Simulation summary

With PBE, we obtain for Ti2TaWCo8 [R3m, no. 160] (biaxially strained by -1% in the (0001) plane) an out-of-plane strain ε⊥ for the (0001) orientation of 0.675 %.
Calculations on NaNbSe2 [P63/mmc] (-1.2% biaxial strain in the (0001) plane) with PBEsol yield an out-of-plane strain ε⊥ for the (0001) orientation of 0.831 %.
With PBEsol, we obtain for Cd5S2SeTe2 [R3m] (-2% biaxial strain in the (0001) plane) an out-of-plane strain ε⊥ for the (0001) orientation of 1.835 %.
Calculations on 1T-platinum diselenide [P-3m1, no. 164] (biaxially strained by +3% in the (0001) plane) with PBE+D3(BJ) yield an out-of-plane strain ε⊥ for the (0001) orientation of -3.812 %.
Calculations on CuPt-ordered Ga2AsSb (biaxially strained by -1.5% in the (0001) plane) with r²SCAN yield an out-of-plane strain ε⊥ for the (0001) orientation of 0.689 %.
With r²SCAN, we obtain for Na3SbSeS3 [R3m, no. 160] (biaxially strained by -0.75% in the (0001) plane) (remark: doubtful) an out-of-plane strain ε⊥ for the (0001) orientation of 0.636 %.
Calculations on Hf2Zr2TiN5 [R-3m, no. 166] (biaxially strained by -1% in the (0001) plane) with PBEsol yield an out-of-plane strain ε⊥ for the (0001) orientation of 0.817 %.
With PBE+D3(BJ), we obtain for NbWS4 [P-6m2, no. 187] (biaxially strained by +1.5% in the (0001) plane) an out-of-plane strain ε⊥ for the (0001) orientation of -0.329 %.
With rev-vdW-DF2, we obtain for GeBiSbTe4 [R3m, no. 160] (biaxially strained by +2% in the (0001) plane) an out-of-plane strain ε⊥ for the (0001) orientation of -2.180 %.
With PBEsol, we obtain for wurtzite aluminum nitride (biaxially strained by +0.5% in the (0001) plane) an out-of-plane strain ε⊥ for the (0001) orientation of -0.308 %.
With PBE+D3(BJ), we obtain for HfSnO4 [P-3m1] (-1% biaxial strain in the (0001) plane) an out-of-plane strain ε⊥ for the (0001) orientation of 0.658 %.
With PBEsol, we obtain for Co3Sn2 [R-3m, no. 166] (biaxially strained by +3% in the (0001) plane) an out-of-plane strain ε⊥ for the (0001) orientation of -1.769 %.
With r²SCAN, we obtain for Ag3Ni2In [P-6m2, no. 187] (biaxially strained by -1% in the (0001) plane) an out-of-plane strain ε⊥ for the (0001) orientation of 0.800 %.
With r2SCAN+D3(BJ), we obtain for Bi8Te9 [R-3m, no. 166] (biaxially strained by +2% in the (0001) plane) an out-of-plane strain ε⊥ for the (0001) orientation of -2.386 %.
With PBEsol, we obtain for Ba3PbNb2O9 [P6_3/mmc, no. 194] (biaxially strained by -0.5% in the (0001) plane) an out-of-plane strain ε⊥ for the (0001) orientation of 0.479 %.
Calculations on TiPBr [P-6m2, no. 187] (biaxially strained by -0.75% in the (0001) plane) with rVV10 yield an out-of-plane strain ε⊥ for the (0001) orientation of 0.233 %.
With PBE, we obtain for Sc5PtSb3 [P6_3/mcm, no. 193] (biaxially strained by +3% in the (0001) plane) an out-of-plane strain ε⊥ for the (0001) orientation of -1.780 %.
Calculations on Ge2SbGaTe5 [P3m1, no. 156] (biaxially strained by -1.2% in the (0001) plane) with rev-vdW-DF2 yield an out-of-plane strain ε⊥ for the (0001) orientation of 1.308 %.
Calculations on Ti2W3CN4 [P3m1, no. 156] (biaxially strained by -1.5% in the (0001) plane) with PBEsol yield an out-of-plane strain ε⊥ for the (0001) orientation of 0.609 %.
Calculations on wurtzite cadmium telluride [P6_3mc, no. 186] (biaxially strained by +1.6% in the (0001) plane) with PBEsol yield an out-of-plane strain ε⊥ for the (0001) orientation of -1.224 %.
Calculations on Cs2TiF6 (cesium hexafluorotitanate) [P-3m1, no. 164] (biaxially strained by -0.75% in the (0001) plane) with PBEsol yield an out-of-plane strain ε⊥ for the (0001) orientation of 0.819 %.
With PBE, we obtain for RhCo3Si4 [R3] (+1.6% biaxial strain in the (0001) plane) an out-of-plane strain ε⊥ for the (0001) orientation of -1.196 %.
With PBE, we obtain for 2H-copper gallium oxide [P6_3/mmc, no. 194] (biaxially strained by -1.5% in the (0001) plane) an out-of-plane strain ε⊥ for the (0001) orientation of 0.616 %.
With PBE, we obtain for K2NaCl3 [P-3m1, no. 164] (biaxially strained by +2.4% in the (0001) plane) an out-of-plane strain ε⊥ for the (0001) orientation of -2.157 %.
Calculations on Hf2Zr3N5 [R-3m, no. 166] (biaxially strained by -3% in the (0001) plane) with PBE yield an out-of-plane strain ε⊥ for the (0001) orientation of 2.632 %.
Calculations on W4S5Se3 [P3m1, no. 156] (biaxially strained by -3% in the (0001) plane) with PBE+D3(BJ) yield an out-of-plane strain ε⊥ for the (0001) orientation of 1.064 %.
With PBE, we obtain for In2GaAlO6 [P-6m2] (+0.5% biaxial strain in the (0001) plane) an out-of-plane strain ε⊥ for the (0001) orientation of -0.450 %.
Calculations on wurtzite magnesium telluride [P6_3mc, no. 186] (biaxially strained by +1.2% in the (0001) plane) with PBEsol yield an out-of-plane strain ε⊥ for the (0001) orientation of -1.130 %.
With PBE+D3(BJ), we obtain for WCrS2Se2 [P3m1, no. 156] (biaxially strained by -2% in the (0001) plane) an out-of-plane strain ε⊥ for the (0001) orientation of 0.772 %.
Calculations on In3GaSe2S2 [P3m1, no. 156] (biaxially strained by -3.6% in the (0001) plane) with PBE+D3(BJ) yield an out-of-plane strain ε⊥ for the (0001) orientation of 2.068 %.
Calculations on TiPb2S6 [P-3m1, no. 164] (biaxially strained by +1.5% in the (0001) plane) with PBE+D3(BJ) yield an out-of-plane strain ε⊥ for the (0001) orientation of -1.765 %.
With PBEsol, we obtain for NiAl7 [P-6m2, no. 187] (biaxially strained by +0.75% in the (0001) plane) an out-of-plane strain ε⊥ for the (0001) orientation of -0.335 %.